First-principles data

the gas-phase dissociative electron attachment e⁻ + FeCl2(CO)2 → FeCl2(CO)⁻ + CO by B2GP-PLYP-D3(BJ)//ωB97X-D3(BJ) (remark: not checked against measurements; spin-contaminated) → thermochemical threshold at 0 K -1.45 eV
WF⁺ + O + 2e⁻ channel in electron ionization of gaseous WOF by CCSD(T)//ωB97X-D3(BJ) (remark: not checked against measurements) → thermochemical threshold at 0 K 15.80 eV
gas-phase ion-pair formation e⁻ + Ni(CNMe) → Ni⁺ + CNMe⁻ (as loosely held pieces) + e⁻, CNMe: methyl isocyanide by ωB97M-V//ωB97X-D3(BJ) (remark: not checked against measurements; unsure, as CCSD(T) disagrees) → thermochemical threshold at 0 K 8.97 eV
gas-phase ion-pair formation e⁻ + Si(iBu)Cl3 → SiCl3⁻ + iBu⁺ (rearranged) + e⁻ by ωB97M-V//ωB97X-D3(BJ) (remark: not checked against measurements) → thermochemical threshold at 0 K 7.29 eV
gas-phase dissociative ionization e⁻ + AlMe3(CO) → AlMe3 + CO⁺ + 2 e⁻ by r²SCAN-D4//ωB97X-D3(BJ) (remark: not checked against measurements) → thermochemical threshold at 0 K 14.21 eV
the gas-phase dissociative ionization e⁻ + InMe2Et → InMe2⁺ + C2H5 + 2 e⁻ by CCSD(T)//ωB97X-D3(BJ) (remark: not checked against measurements) → thermochemical threshold at 0 K 8.36 eV
gas-phase dissociative ionization e⁻ + SbCl2(NMe2) → SbCl2 + NMe2⁺ + 2 e⁻ by CCSD(T)//ωB97X-D3(BJ) (remark: not checked against measurements; a ground state's spin is unsure; the ion is taken intact, though it has a lower isomer) → thermochemical threshold at 0 K 11.42 eV
gas-phase dissociative electron attachment e⁻ + ZnMe(SiCl3) → Zn(SiCl3) + CH3⁻ by PBE0-D3(BJ)//ωB97X-D3(BJ) (remark: not checked against measurements) → thermochemical threshold at 0 K 2.99 eV
gas-phase ion-pair formation e⁻ + MgCp(SMe) → MgCp⁺ + SMe⁻ + e⁻ by r²SCAN-D4//ωB97X-D3(BJ) (remark: not checked against measurements) → thermochemical threshold at 0 K 8.04 eV
the gas-phase dissociative ionization e⁻ + SiMe(vinyl) → SiMe + C2H3⁺ + 2 e⁻ by B2GP-PLYP-D3(BJ)//ωB97X-D3(BJ) (remark: not checked against measurements) → thermochemical threshold at 0 K 12.20 eV
the gas-phase dissociative electron attachment e⁻ + GeCl3(NMe2) → GeCl2(NMe2) + Cl⁻ by B2GP-PLYP-D3(BJ)//ωB97X-D3(BJ) (remark: not checked against measurements) → thermochemical threshold at 0 K 0.24 eV
the gas-phase dissociative ionization e⁻ + Ru(CO)4 → Ru(CO)3⁺ + CO + 2 e⁻ by CCSD(T)//ωB97X-D3(BJ) (remark: not checked against measurements; a large triples correction) → thermochemical threshold at 0 K 9.20 eV
gas-phase ion-pair process e⁻ + Y(NH2)2 → Y(NH2)⁺ + NH2⁻ + e⁻ by PBE0-D3(BJ)//ωB97X-D3(BJ) (remark: not checked against measurements) → thermochemical threshold at 0 K 9.10 eV
the gas-phase dissociative ionization e⁻ + Ir(CO)(N2) → Ir(N2) + CO⁺ + 2 e⁻ by ωB97M-V//ωB97X-D3(BJ) (remark: not checked against measurements) → thermochemical threshold at 0 K 16.95 eV
the gas-phase ion-pair formation e⁻ + MnMe(CO)3 → Mn(CO)3⁺ + CH3⁻ + e⁻ by B2GP-PLYP-D3(BJ)//ωB97X-D3(BJ) (remark: not checked against measurements; a ground state's spin is unsure) → thermochemical threshold at 0 K 9.50 eV
the gas-phase dissociative electron attachment e⁻ + ZnMe(OAc) → ZnMe + OAc⁻ by ωB97M-V//ωB97X-D3(BJ) (remark: not checked against measurements) → thermochemical threshold at 0 K 1.39 eV
the gas-phase ion-pair formation e⁻ + MoHF2 → MoF2⁺ + H⁻ + e⁻ by r²SCAN-D4//ωB97X-D3(BJ) (remark: not checked against measurements) → thermochemical threshold at 0 K 10.86 eV
the gas-phase dissociative electron attachment e⁻ + GaH(OMe)2 → GaH(OMe)⁻ + OCH3 by B2GP-PLYP-D3(BJ)//ωB97X-D3(BJ) (remark: not checked against measurements) → thermochemical threshold at 0 K 2.50 eV
electron-induced loss of a singly charged bromine cation from gas-phase HfCl2Br2 leaving neutral HfCl2Br and 2 free electrons by B2GP-PLYP-D3(BJ)//ωB97X-D3(BJ) (remark: not checked against measurements) → thermochemical threshold at 0 K 16.28 eV
reaction Ge(O)H2(g) + e⁻ → GeH2⁺(g, loosely bound complex) + O⁻(g) + e⁻ by B2GP-PLYP-D3(BJ)//ωB97X-D3(BJ) (remark: not checked against measurements) → thermochemical threshold at 0 K 11.99 eV
gas-phase dissociative ionization e⁻ + SiHMe2 → SiHMe⁺ + CH3 + 2 e⁻ by PBE0-D3(BJ)//ωB97X-D3(BJ) (remark: not checked against measurements) → thermochemical threshold at 0 K 11.05 eV
gas-phase DEA channel In(SiH3)3 + e⁻ → In(SiH3)2 + SiH3⁻ by CCSD(T)//ωB97X-D3(BJ) (remark: not checked against measurements) → thermochemical threshold at 0 K 1.22 eV
dissociative electron capture by gaseous GeHF to give GeF⁻ and atomic hydrogen by r²SCAN-D4//ωB97X-D3(BJ) (remark: not checked against measurements) → thermochemical threshold at 0 K 1.63 eV
dissociative electron capture by gaseous LaOF to give LaO⁻ and atomic fluorine by ωB97M-V//ωB97X-D3(BJ) (remark: not checked against measurements) → thermochemical threshold at 0 K 5.23 eV
process Mo(O)H2(g) + e⁻ → MoH2⁺(g, rearranged) + O(g) + 2e⁻ by PBE0-D3(BJ)//ωB97X-D3(BJ) (remark: not checked against measurements) → thermochemical threshold at 0 K 13.28 eV
the gas-phase dissociative ionization e⁻ + AlBr → Al + Br⁺ + 2 e⁻ by ωB97M-V//ωB97X-D3(BJ) (remark: not checked against measurements) → thermochemical threshold at 0 K 16.24 eV
the gas-phase ion-pair formation e⁻ + CF2I2 → CF2I⁺ + I⁻ + e⁻ by r²SCAN-D4//ωB97X-D3(BJ) (remark: not checked against measurements) → thermochemical threshold at 0 K 7.04 eV
gas-phase dissociative electron attachment e⁻ + tBu-amd → (CH3)3CNCNC(CH3)3 + CH3⁻, parent molecule: the neutral radical of the N,N'-di-tert-butylacetamidinato ligand by B2GP-PLYP-D3(BJ)//ωB97X-D3(BJ) (remark: not checked against measurements) → thermochemical threshold at 0 K 0.40 eV
gas-phase dissociative electron attachment e⁻ + 1,3-C4H6 → CH2CHCHCH⁻ + H, parent molecule: 1,3-butadiene by PBE0-D3(BJ)//ωB97X-D3(BJ) (remark: not checked against measurements) → thermochemical threshold at 0 K 3.65 eV
the gas-phase dissociative ionization e⁻ + Al(SiH3)Cl → AlCl⁺ + SiH3 + 2 e⁻ by ωB97M-V//ωB97X-D3(BJ) (remark: not checked against measurements) → thermochemical threshold at 0 K 10.16 eV
the gas-phase dissociative electron attachment e⁻ + SbH2(OEt) → SbH(OEt) + H⁻ by B2GP-PLYP-D3(BJ)//ωB97X-D3(BJ) (remark: not checked against measurements) → thermochemical threshold at 0 K 2.16 eV
gas-phase dissociative ionization e⁻ + Bi(vinyl) → Bi⁺ + C2H3 + 2 e⁻ by PBE0-D3(BJ)//ωB97X-D3(BJ) (remark: not checked against measurements; an atom's spin-orbit lowering may be too small) → thermochemical threshold at 0 K 9.53 eV